DFT results

According to MACE-MPA-0 (machine-learned potential), monoclinic hafnium niobium molybdenum carbide (Hf4NbMoC6) (C2/m) has an elastic Debye temperature of 598.1 K.